Calculated properties

1. Mg$_3$RhIn [Cmcm]: DFT (r2SCAN) shear modulus 28.5 GPa, Young's modulus 75.4 GPa, Poisson ratio 0.32, density 4.95 g/cm³, hydrostatic bulk modulus 69.5 GPa, universal anisotropy index 1.4